DFT results

According to DFT (r2SCAN), Tl2Ba3N4 in Pnna has an electronic permittivity of 7.86, a lowest optical vibration at Γ of 2 cm⁻¹ and a highest vibration at Γ, with the longitudinal shift of 489 cm⁻¹.